Simulation summary

crystal  case  functional  smallest distance between an oxygen atom and any ruthenium atom [Å]  Bader-analysis charge state of the oxygen solute (negative = electrons gained) [e]  solute-induced expansion normal to the boundary (relative to the clean boundary) [Å]
O at the (10-12)[1-210] symmetric tilt grain boundary in hcp Ru  interstitial site, solute coverage 1.46 atoms/nm²  r²SCAN  1.95  -0.98  0.12